Crystal	System	Method	Remark	Second in-plane principal strain ε2 of the electrode lattice-matched to the film (tension positive) [%]	Principal strain ε_max of the electrode constrained to the film lattice (negative if compressive) [%]
a shorted capacitor of tetragonal (P4mm) BaTiO3 (001) between O-ended IrO2(110) electrodes	11 cation planes thick, ending in TiO2, rutile IrO2 strained to fit the film, abrupt single-domain model	r²SCAN+rVV10	not checked against measurements	-1.3	-1.3
short-circuited Au(111)/wurtzite Zn0.67Mg0.33O(0001)/Au(111) capacitor	8 cation layers thick, ordered alloy with minority cations in zigzag chains, fcc Au strained to match the film, abrupt interfaces, single domain	r²SCAN+rVV10	not checked against measurements	-3.6	-3.5
ferroelectric orthorhombic (Pca2_1) ZrO2(111) sandwiched between short-circuited V(111) electrodes	monodomain film of 6 cation layers, body-centered cubic vanadium strained to match it, abrupt interfaces, cubic fluorite as the nonpolar reference	r²SCAN+rVV10	not checked against measurements	-1.7	0.9
Rh(110)/Hf0.5Zr0.5O2(100)/Rh(110) heterostructure in short circuit with Hf0.5Zr0.5O2 in the P42/nmc phase	8 cation planes thick, ordered alloy, clamped to the polar phase's lattice, pseudocubic indices, fourfold axis in the plane along the polar phase's long axis, fcc Rh strained to fit the film, abrupt single-domain model	r²SCAN+rVV10	not checked against measurements	-2.3	-0.5
a shorted capacitor of tetragonal (P4mm) PbZr0.5Ti0.5O3 (001) between Au(001) electrodes	17 cation planes thick, ending in (Zr,Ti)O2, ordered alloy, fcc Au strained to fit the film, abrupt single-domain model	r²SCAN+rVV10	not checked against measurements	-3.0	-3.0